Computed values

| crystal | space group | functional | ratio of coherence conductivity κc to total lattice thermal conductivity κL at 300 K (BTE with the r2SCAN functional) [%] | anisotropy factor κ_lat(max)/κ_lat(min) at T = 300 K from the BTE with the r2SCAN meta-GGA | lowest directional κL at 300 K (r2SCAN) [W m⁻¹ K⁻¹] | r2SCAN BTE mode-averaged phonon linewidth normalized by frequency at 300 K [%] | mean κ_lat at T = 300 K obtained by solving the phonon Boltzmann equation with r2SCAN force constants [W m⁻¹ K⁻¹] |
|---|---|---|---|---|---|---|---|
| LuAsO4 | I41/amd | Boltzmann equation in r2SCAN | 2.99 | 1.28 | 9.74 | 1.39 | 10.65 |